Computed values

| Crystal | Case | Functional | Remark | Potential energy with respect to the substrate at rest and the projectile at infinite separation [eV] |
|---|---|---|---|---|
| bare Si(100), with buckled dimers (p(2×2)) | one impact of a neutral 25 eV Ar atom, incident at 30° from the normal, on a line that passes 0.69 Å from Si at the top and 1.27 Å from Si 1.4 Å below the top, slab at 0 K, at the moment of the greatest force on the projectile | r2SCAN+rVV10 on r2SCAN geometries | not checked against measurements; one trajectory, not a mean | 9.27 |